| Compound | Space group | Theory | Softest optical mode frequency at q = 0 (negative if unstable) [cm⁻¹] |
|---|---|---|---|
| Sc3Y2GaN6 | R3 | PET-OMAD-S (machine-learned potential) | 90.44 |
| WMo₅N₆ | C2/m | PET-OMAD-S (machine-learned potential) | 125.8 |